Simulation summary

r2SCAN+SOC run on PdCd2Au [Fmmm] (remark: doubtful: the cell and its end members may not have kept one structure) finished: energy of mixing ΔE_mix (reference states: PdAu3 and PdCd3, both in space group I4/mmm) = -130.6 meV atom⁻¹